DFT results

At the r²SCAN+rVV10 level, the neutral Li_i defect in AgCsF6Pb (P312) (calculated in a cell of 27 atoms) (remark: doubtful) shows a calculated widest gap near the Fermi level of 1.658 eV. At the DFT-PBEsol level, Co2MoTi3 (Cmmm) shows a density of states within about 0.4 eV of the Fermi level of 0.817 states/eV per atom, a spin polarisation near the Fermi level of 0.75 % and a largest spin moment on one atom of 0.271 μB. According to r²SCAN+SOC, WTiC2 (P31m) has a volume of 11.2 Å³/atom. According to DFT-r2SCAN, CaLa4Y (P4/mmm) has an energy of formation of 0.03 eV/atom. According to DFT (LDA), a two-dimensional (2D) nanosheet of CaCdI4 (C2/m) (1 ML) (remark: doubtful) has a hole mass (harmonic mean over directions) of 0.881 m_e. According to r²SCAN+D3(BJ), a sheet of InRhBr6 (C2) (1 layer) has an ionization energy of 6.91 eV. At the DFT-r2SCAN level, Li2RaGeTe2Se2 (Fmm2) shows a volume of 30.1 Å³/atom. At the DFT-PBEsol level, the neutral Ir_Ag defect in AgIrRu6 (P4/mmm) (vs. pure elements, 32 atoms/cell) shows a defect formation energy of -2.23 eV.